Simulation summary

We ran rev-vdW-DF2//r2SCAN+rVV10 on a neutral As atom on N's site in clean InN(0001) surface with indium adatoms in a (2×2) arrangement (1.30 nm² surface cell) (remark: r2SCAN+rVV10 missed its lab check) and found that its E(layer 2) − E(layer 6) is -0.99 eV.

When a neutral Sn atom on Ga's site in clean GaAs(111)B-(2×2) surface (1.66 nm² surface cell) is calculated with rev-vdW-DF2//r2SCAN+rVV10 (remark: r2SCAN+rVV10 missed its lab check), the E(layer 2) − E(layer 6) is -0.23 eV and the segregation energy from the sixth to the fourth atomic layer, negative if favourable is -0.07 eV.

We ran HSE06-D3(BJ)//r2SCAN+rVV10 on a neutral Cd atom on Ga's site in clean GaAs(111)B-(2×2) surface (1.66 nm² surface cell) (remark: r2SCAN+rVV10 missed its lab check; its electronic state is in doubt) and found that its E(layer 2) − E(layer 6) is -0.17 eV.

When a neutral Be atom on Ga's site in clean GaAs(111)B-(2×2) surface (1.66 nm² surface cell) is calculated with rev-vdW-DF2//r2SCAN+rVV10 (remark: r2SCAN+rVV10 missed its lab check), the E(layer 2) − E(layer 6) is 0.02 eV and the segregation energy from the sixth to the fourth atomic layer, negative if favourable is 0.06 eV.

We ran rev-vdW-DF2//r2SCAN+rVV10 on a neutral P atom on N's site in H-covered GaN(0001) (H on three top atoms in four, 1.05 nm² cell) (remark: r2SCAN+rVV10 missed its lab check) and found that its E(layer 2) − E(layer 6) is -1.07 eV.